Calculated properties

dissociation of adsorbed CH3CH2OH into adsorbed CH2CH2OH and H on Cl-precovered Ru(0001) (5.9 Cl atoms per nm²), A = 1.02 nm²; optB88-vdW//rev-vdW-DF2 (remark: the same calculation in rev-vdW-DF2 missed its lab check on clean surfaces' barriers; the barrier may be too high, as the path starts above the reactants' lowest state; any barrier to entering the layer is left out); energy of the transition state relative to the gas-phase reactant -0.20 eV